Relaxed structures from a DFT study of an ordered monolayer of the sulfonic acid C18H38O3S (R-SO3H → RSO3* + H*, R = octadecyl, H* on a surface anion) on bare AlN(10-10)

They can include metastable forms, forms that only their symmetry keeps from distorting, and reference structures, such as a clean host or a free molecule. Many lattices were held, and may come from another functional. Learned potentials proposed many of the starting structures, and made any amorphous part.

A slab (40 Al, 36 C, 76 H, 40 N, 6 O and 2 S atoms), relaxed in rev-vdW-DF2 with the first 40 atoms held:
200
Lattice="-13.2937 -1.4621 0 -0.3952 -5.8486 0 0 0 54" pbc="T T F"
N -5.389 -6.379 1
N -13.207 -4.917 1
N -2.651 -4.917 1
N -10.469 -3.455 1
N -7.731 -1.993 1
Al -12.383 -6.46 1.201
Al -9.645 -4.998 1.201
Al -6.907 -3.536 1.201
Al -4.17 -2.074 1.201
Al -1.432 -0.612 1.201
N -10.665 -6.383 1.84
Al -4.295 -5.133 1.763
N -7.927 -4.92 1.84
Al -12.113 -3.671 1.763
Al -1.557 -3.671 1.763
N -5.19 -3.458 1.84
Al -9.376 -2.209 1.763
N -13.008 -1.996 1.84
N -2.452 -1.996 1.84
Al -6.638 -0.747 1.763
N -4.031 -5.627 3.64
N -11.849 -4.165 3.64
N -1.293 -4.165 3.64
N -9.112 -2.703 3.64
N -6.374 -1.241 3.64
Al -10.961 -5.829 3.68
Al -0.405 -5.829 3.68
Al -8.223 -4.367 3.68
Al -5.485 -2.905 3.68
Al -2.747 -1.443 3.68
N -12.045 -7.092 4.535
Al -5.674 -5.846 4.512
N -9.308 -5.63 4.535
Al -2.936 -4.384 4.512
N -6.57 -4.168 4.535
Al -10.754 -2.921 4.512
Al -0.198 -2.921 4.512
N -3.832 -2.706 4.535
Al -8.017 -1.459 4.512
N -1.094 -1.244 4.535
N -5.401 -6.359 6.327
Al -9.588 -5.109 6.345
N -13.209 -4.901 6.33
N -2.665 -4.891 6.345
N -10.479 -3.427 6.338
Al -4.109 -2.187 6.349
N -7.754 -1.972 6.339
Al -1.372 -0.718 6.346
Al -12.312 -6.582 6.351
Al -6.851 -3.644 6.352
Al -7.053 -6.565 7.225
N -10.667 -6.361 7.245
Al -4.334 -5.102 7.216
N -7.958 -4.89 7.236
Al -12.118 -3.646 7.226
Al -1.555 -3.639 7.211
N -5.201 -3.427 7.227
N -13.03 -1.975 7.245
N -2.451 -1.966 7.247
Al -9.386 -2.193 7.264
N -11.841 -4.179 9.025
N -6.364 -1.231 9.014
Al -13.628 -7.302 9.071
Al -10.984 -5.883 9.063
N -4.037 -5.649 9.062
Al -8.166 -4.364 9.067
N -1.27 -4.183 9.067
Al -5.484 -2.916 9.087
N -9.119 -2.717 9.128
Al -2.788 -1.475 9.068
Al -3.012 -4.256 9.654
N -12.037 -7.102 9.928
Al -5.744 -5.754 9.878
N -9.287 -5.672 9.888
Al -13.462 -4.389 9.889
N -6.567 -4.146 9.885
Al -10.823 -2.87 9.922
N -3.829 -2.715 9.896
Al -7.962 -1.473 9.917
N -1.086 -1.269 9.895
H -9.417 -5.358 10.86
H -1.217 -1.017 10.886
O -5.623 -6.389 11.619
O -13.135 -4.549 11.691
O -10.813 -3.699 11.67
O -7.511 -1.503 11.726
H -5.521 -3.305 12.027
H -11.212 -6.427 12.221
S -11.923 -4.237 12.549
S -6.259 -1.169 12.514
C -5.586 -2.74 12.976
H -3.537 -2.064 13.039
C -11.437 -5.851 13.139
H -3.48 -4.544 13.129
H -12.385 -6.256 13.538
O -12.26 -3.359 13.635
H -6.358 -3.211 13.609
O -6.939 -6.191 13.657
C -4.248 -2.599 13.693
H -9.313 -2.034 13.713
H -9.408 -5.415 13.802
C -3.687 -3.974 14.059
C -10.333 -5.872 14.194
H -1.576 -5.82 14.408
H -1.642 -3.314 14.373
H -4.457 -4.557 14.601
H -4.376 -1.994 14.61
C -9.662 -1.48 14.606
C -2.424 -3.885 14.911
H -7.973 -3.548 14.947
H -10.609 -1.962 14.906
H -10.65 -5.277 15.069
C -1.89 -5.259 15.311
H -7.738 -1.023 15.482
C -8.625 -1.631 15.723
H -2.715 -5.848 15.76
H -2.649 -3.302 15.826
H -13.17 -6.115 15.855
C -8.191 -3.088 15.932
H -12.896 -2.795 15.853
H -6.298 -5.132 16.02
C -0.73 -5.203 16.303
H -9.03 -3.678 16.348
H -6.131 -2.633 16.41
C -13.173 -2.205 16.744
H -9.032 -1.228 16.671
C -6.961 -3.235 16.832
C -6.495 -4.682 17.013
H -11.197 -4.09 17.096
H -4.144 -0.857 17.114
H -1.034 -4.608 17.187
H -0.734 -1.274 17.206
H -11.175 -1.585 17.301
H -7.317 -5.28 17.454
H -4.425 -4.214 17.453
C -12.002 -2.189 17.722
H -7.174 -2.792 17.825
C -5.25 -4.81 17.893
C -11.493 -3.593 18.042
C -4.779 -6.252 18.097
H -9.518 -5.496 18.314
H -2.423 -2.42 18.304
H -12.323 -4.203 18.45
H -5.217 -1.006 18.51
H -2.729 -5.767 18.608
H -9.494 -2.993 18.623
H -12.302 -1.678 18.659
H -5.455 -4.355 18.882
C -10.319 -3.62 19.016
C -3.171 -0.514 19.023
C -9.806 -5.034 19.279
C -2.701 -1.949 19.269
H -0.728 -3.925 19.536
H -7.449 -1.114 19.463
H -10.631 -5.658 19.674
H -3.543 -2.55 19.665
H -7.792 -4.472 19.845
H -0.68 -1.423 19.845
H -3.814 -5.894 19.996
H -10.624 -3.15 19.972
C -8.617 -5.101 20.236
C -1.517 -2.033 20.236
C -8.115 -6.528 20.446
C -1.029 -3.459 20.496
H -5.766 -2.646 20.591
H -12.401 -6.909 20.825
H -8.547 -1.306 20.833
H -1.867 -4.073 20.877
H -6.085 -6.014 20.995
H -12.305 -4.4 21.083
H -8.898 -4.658 21.212
H -1.803 -1.565 21.2
C -6.521 -0.785 21.386
C -13.153 -4.99 21.48
C -6.039 -2.222 21.579
H -4.07 -4.175 21.67
C -12.687 -6.416 21.775
H -6.878 -2.843 21.95
H -10.359 -2.537 22.049
H -13.536 -7.005 22.176
H -4.019 -1.716 22.175
H -7.181 -6.198 22.37
H -10.67 -5.886 22.353
H -13.444 -4.498 22.428
C -4.851 -2.357 22.53
C -11.511 -6.488 22.75
C -4.357 -3.798 22.67
H -5.193 -4.438 23.006
C -10.633 -2.067 23.012
H -2.331 -3.31 23.319
H -11.47 -2.669 23.413
H -5.132 -1.965 23.527
C -3.178 -3.944 23.631
H -8.589 -1.556 23.577
H -11.798 -6.015 23.709
H -2.819 -4.985 23.678
C -9.442 -2.137 23.967
H -9.101 -3.174 24.116
H -3.46 -3.64 24.652
H -9.7 -1.722 24.955

A slab (40 Al, 36 C, 76 H, 40 N, 6 O and 2 S atoms), relaxed in rev-vdW-DF2 with the first 40 atoms held:
200
Lattice="-1.9475 10.235 0 -7.8182 1.4622 0 0 0 54" pbc="T T F"
N -2.256 0.931 1
N -7.336 3.856 1
N -4.598 5.318 1
N -1.861 6.78 1
N -6.941 9.704 1
Al -6.512 2.313 1.201
Al -3.774 3.775 1.201
Al -1.037 5.237 1.201
Al -6.117 8.161 1.201
Al -3.379 9.623 1.201
Al -1.162 2.178 1.763
N -4.794 2.39 1.84
N -2.057 3.852 1.84
Al -6.243 5.102 1.763
Al -3.505 6.564 1.763
N -7.137 6.777 1.84
N -4.399 8.239 1.84
Al -8.585 9.489 1.763
Al -5.847 10.951 1.763
N -9.48 11.163 1.84
N -0.898 1.683 3.64
N -5.979 4.608 3.64
N -3.241 6.07 3.64
N -8.321 8.994 3.64
N -5.583 10.456 3.64
Al -0.01 0.019 3.68
Al -5.09 2.944 3.68
Al -2.352 4.406 3.68
Al -7.433 7.33 3.68
Al -4.695 8.792 3.68
Al -2.541 1.465 4.512
N -6.175 1.681 4.535
N -3.437 3.143 4.535
Al -7.621 4.389 4.512
Al -4.884 5.851 4.512
N -8.517 6.067 4.535
Al -2.146 7.314 4.512
N -5.78 7.529 4.535
N -3.042 8.991 4.535
Al -7.226 10.238 4.512
N -2.261 0.959 6.326
Al -3.727 3.671 6.347
N -7.333 3.886 6.345
N -4.631 5.336 6.339
N -1.879 6.79 6.325
Al -3.319 9.515 6.339
N -6.949 9.73 6.337
Al -6.447 2.206 6.351
Al -8.789 6.578 6.356
Al -6.061 8.037 6.351
Al -3.904 0.757 7.206
Al -1.166 2.213 7.218
N -2.088 3.868 7.231
Al -3.533 6.583 7.216
N -4.405 8.268 7.218
Al -8.605 9.495 7.206
N -9.49 11.177 7.228
N -4.807 2.429 7.272
Al -6.259 5.136 7.291
N -7.153 6.805 7.251
Al -7.768 1.489 9.038
N -0.872 1.678 9.015
Al -2.309 4.418 9.044
N -3.263 6.054 9.016
Al -4.736 8.727 9.033
N -8.325 8.965 9.038
N -5.549 10.447 9.036
Al -5.131 2.917 9.117
Al -7.411 7.279 9.134
N -5.975 4.606 9.175
Al -7.264 10.306 9.69
Al -2.158 7.286 9.843
N -3.029 8.964 9.824
Al -2.506 1.463 9.85
N -6.16 1.625 9.928
N -3.411 3.1 9.914
Al -7.709 4.476 9.934
N -8.548 6.075 9.904
N -5.779 7.547 9.922
Al -4.903 5.967 9.953
H -3.224 9.191 10.808
H -3.546 3.408 10.888
O -2.074 0.964 11.581
O -7.872 3.84 11.722
O -4.159 5.546 11.705
O -2.195 7.046 11.659
H -9.357 11.379 11.965
H -1.671 4.501 12.358
S -0.969 1.474 12.497
S -3.135 6.269 12.557
C -7.801 1.527 12.924
C -2.068 5.026 13.247
H -6.029 2.695 13.3
H -7.367 10.48 13.262
H -8.169 7.793 13.433
H -2.615 9.571 13.393
O -3.714 7.111 13.569
O -1.523 2.079 13.673
H -7.435 5.425 13.712
C -6.644 1.943 13.829
H -2.708 4.351 13.838
C -8.741 7.098 14.073
C -7.724 10.973 14.19
H -3.974 1.891 14.508
H -5.262 9.708 14.484
C -7.809 5.989 14.584
H -7.029 2.421 14.746
H -8.336 10.222 14.724
H -6.006 7.18 14.816
H -5.392 4.757 14.874
H -1.336 6.217 14.917
C -4.577 1.136 15.048
H -8.396 5.271 15.183
C -6.606 6.461 15.402
C -5.635 10.185 15.413
H -3.252 8.857 15.715
H -1.903 1.102 15.797
C -5.722 5.271 15.799
H -6.246 9.414 15.921
H -4.938 1.628 15.971
H -3.346 3.866 16.1
H -3.871 6.351 16.072
H -6.947 6.992 16.312
C -4.452 10.561 16.303
H -6.336 4.531 16.353
C -4.492 5.63 16.634
C -3.562 9.369 16.649
H -7.59 1.711 16.886
H -8.959 9.479 16.905
C -3.644 4.412 17.017
H -2.88 0.79 17.236
H -1.761 5.459 17.231
H -4.151 8.622 17.214
H -1.259 2.984 17.316
C -2.322 9.748 17.457
H -4.264 3.7 17.598
H -4.813 6.154 17.557
C -2.388 4.763 17.82
C -9.266 10.013 17.828
H -6.842 8.65 18.121
H -7.41 11.108 18.051
C -1.548 3.548 18.224
H -7.488 6.067 18.413
H -2.052 7.827 18.407
H -2.634 10.273 18.381
H -6.955 3.61 18.523
C -8.023 10.392 18.633
H -2.682 5.322 18.731
H -2.172 2.854 18.823
C -8.108 5.376 19.015
C -7.161 9.194 19.032
H -5.305 10.284 19.264
C -7.261 4.17 19.428
H -4.768 7.814 19.382
H -8.335 10.937 19.545
H -5.39 5.236 19.63
H -7.777 8.479 19.611
H -4.862 2.778 19.77
C -5.929 9.58 19.85
H -8.4 5.944 19.921
H -7.883 3.47 20.021
C -6.015 4.549 20.232
C -5.074 8.388 20.279
H -3.226 9.5 20.465
H -2.655 7.041 20.585
C -5.168 3.351 20.666
H -6.251 10.143 20.747
H -3.313 4.447 20.858
H -5.687 7.696 20.888
H -2.753 1.991 20.971
H -6.32 5.128 21.126
C -3.829 8.793 21.07
H -5.788 2.66 21.272
C -3.921 3.745 21.461
C -2.953 7.612 21.487
H -8.92 10.189 21.648
H -8.347 7.74 21.743
C -3.052 2.556 21.875
H -1.203 3.667 22.048
H -4.138 9.355 21.972
H -0.608 1.23 22.139
H -3.55 6.913 22.103
C -1.697 8.021 22.26
H -4.226 4.309 22.365
H -3.656 1.855 22.485
C -1.799 2.958 22.655
C -8.637 8.295 22.656
H -6.76 9.394 22.84
C -0.916 1.774 23.051
H -1.991 8.58 23.169
H -6.876 4.36 23.271
H -1.416 6.126 23.261
C -7.382 8.7 23.429
H -1.514 1.056 23.644
H -2.096 3.515 23.565
H -6.76 7.825 23.68
C -7.494 3.648 23.844
H -6.862 2.78 24.09
H -7.644 9.208 24.371
H -7.773 4.14 24.791

A slab (40 Al, 36 C, 76 H, 40 N, 6 O and 2 S atoms), relaxed in rev-vdW-DF2 with the first 40 atoms held:
200
Lattice="-1.9475 10.235 0 -7.8182 1.4622 0 0 0 54" pbc="T T F"
N -2.256 0.931 1
N -7.336 3.856 1
N -4.598 5.318 1
N -1.861 6.78 1
N -6.941 9.704 1
Al -6.512 2.313 1.201
Al -3.774 3.775 1.201
Al -1.037 5.237 1.201
Al -6.117 8.161 1.201
Al -3.379 9.623 1.201
Al -1.162 2.178 1.763
N -4.794 2.39 1.84
N -2.057 3.852 1.84
Al -6.243 5.102 1.763
Al -3.505 6.564 1.763
N -7.137 6.777 1.84
N -4.399 8.239 1.84
Al -8.585 9.489 1.763
Al -5.847 10.951 1.763
N -9.48 11.163 1.84
N -0.898 1.683 3.64
N -5.979 4.608 3.64
N -3.241 6.07 3.64
N -8.321 8.994 3.64
N -5.583 10.456 3.64
Al -0.01 0.019 3.68
Al -5.09 2.944 3.68
Al -2.352 4.406 3.68
Al -7.433 7.33 3.68
Al -4.695 8.792 3.68
Al -2.541 1.465 4.512
N -6.175 1.681 4.535
N -3.437 3.143 4.535
Al -7.621 4.389 4.512
Al -4.884 5.851 4.512
N -8.517 6.067 4.535
Al -2.146 7.314 4.512
N -5.78 7.529 4.535
N -3.042 8.991 4.535
Al -7.226 10.238 4.512
N -2.261 0.956 6.345
Al -6.458 2.207 6.34
N -7.348 3.884 6.328
N -4.603 5.344 6.339
N -1.883 6.799 6.337
Al -6.054 8.047 6.344
N -6.956 9.721 6.325
Al -3.71 3.668 6.354
Al -0.983 5.124 6.357
Al -3.317 9.503 6.351
Al -3.921 0.733 7.201
Al -1.169 2.232 7.227
N -4.813 2.404 7.23
Al -6.255 5.138 7.217
N -7.143 6.81 7.231
N -4.417 8.253 7.247
Al -8.61 9.51 7.217
N -9.486 11.195 7.232
N -2.082 3.892 7.263
Al -3.509 6.576 7.273
Al -5.044 2.959 9.036
N -5.967 4.602 9.012
N -8.331 8.984 9.016
N -5.586 10.428 9.045
N -0.866 1.678 9.063
N -3.24 6.071 9.144
Al -7.486 7.288 9.05
Al -4.623 8.783 9.068
Al -2 10.207 9.054
Al -2.322 4.389 9.168
Al -2.589 1.565 9.695
Al -7.255 10.24 9.826
N -6.163 1.661 9.854
N -3.444 3.111 9.926
Al -7.638 4.481 9.876
Al -4.916 5.838 9.908
N -8.491 6.056 9.912
Al -2.157 7.402 9.945
N -5.778 7.519 9.886
N -3.035 8.992 9.914
H -6.348 1.93 10.83
H -5.929 7.802 10.865
O -7.05 3.886 11.585
O -7.203 9.766 11.603
O -5.117 5.423 11.716
O -1.551 7.135 11.756
H -4.498 2.791 12.086
S -6.019 4.494 12.502
S -8.339 9.357 12.535
C -4.958 3.166 13.021
H -7.265 7.332 12.973
O -8.854 10.479 13.281
H -5.62 2.405 13.47
H -3.303 4.473 13.462
H -5.723 9.393 13.475
H -2.507 2.061 13.61
O -6.605 5.152 13.637
C -7.519 8.196 13.607
C -3.893 3.696 13.981
H -5.027 7.096 14.184
H -8.274 7.87 14.342
C -6.291 8.852 14.253
C -2.946 2.598 14.474
H -1.266 3.923 14.695
H -3.599 9.11 14.662
H -4.378 4.18 14.847
C -5.34 7.854 14.923
H -6.626 9.608 14.985
H -0.4 1.591 15.095
H -3.512 1.847 15.06
C -1.828 3.204 15.322
H -2.767 6.861 15.413
C -4.105 8.564 15.482
H -5.864 7.303 15.726
C -0.837 2.201 15.91
H -9.203 10.377 15.858
H -7.057 5.098 15.99
H -2.279 3.794 16.143
C -3.094 7.626 16.146
H -4.421 9.331 16.215
H -6.077 2.786 16.441
H -1.366 1.493 16.579
C -7.536 4.373 16.673
H -8.313 8.159 16.718
C -1.876 8.377 16.691
H -3.586 7.069 16.968
H -4.837 4.867 17.06
H -6.997 10.299 17.096
C -6.459 3.452 17.242
C -8.669 8.955 17.404
H -2.223 9.159 17.394
H -7.976 4.968 17.496
H -3.836 2.639 17.763
C -5.297 4.239 17.849
H -6.06 8.098 17.943
C -7.47 9.746 17.932
H -6.898 2.782 18.008
H -2.579 4.76 18.215
H -1.339 6.963 18.246
H -4.753 10.238 18.282
C -4.217 3.376 18.498
H -5.693 4.95 18.601
C -6.414 8.89 18.633
H -7.831 10.525 18.632
C -3.052 4.2 19.046
H -1.62 2.574 19.081
C -5.216 9.7 19.134
H -3.801 8.058 19.154
H -4.666 2.78 19.318
H -8.141 6.161 19.402
H -6.88 8.361 19.487
H -2.465 10.16 19.472
H -3.443 4.969 19.742
C -1.989 3.366 19.761
C -4.155 8.854 19.838
H -5.573 10.488 19.825
C -0.807 4.197 20.263
C -2.958 9.668 20.335
H -7.235 4.006 20.372
H -1.584 7.997 20.457
H -2.455 2.835 20.615
H -5.904 6.142 20.615
H -6.114 1.365 20.713
H -4.62 8.33 20.696
H -1.181 5.011 20.914
C -7.583 4.836 21.018
H -3.318 10.49 20.982
C -1.929 8.833 21.099
H -4.998 3.982 21.542
C -6.375 5.648 21.488
H -7.155 9.431 21.627
C -8.536 11.097 21.579
H -3.638 6.092 21.811
H -3.87 1.33 21.917
H -8.061 4.356 21.895
H -2.421 8.36 21.972
H -6.929 1.675 22.25
C -5.329 4.8 22.212
H -6.715 6.466 22.154
C -7.49 10.245 22.301
H -2.74 3.918 22.701
C -4.107 5.591 22.68
H -4.883 9.384 22.754
C -6.274 11.038 22.779
H -1.34 6.014 23.01
H -1.57 1.267 23.091
H -5.799 4.304 23.084
H -7.962 9.744 23.169
C -3.062 4.725 23.386
H -4.431 6.405 23.359
H -4.655 1.597 23.477
C -5.21 10.172 23.457
C -2.05 0.738 23.932
C -1.841 5.516 23.856
H -3.533 4.219 24.249
H -1.1 4.865 24.348
H -5.665 9.644 24.315
H -3.237 10.324 24.395
H -2.13 6.3 24.576
H -2.342 1.499 24.675
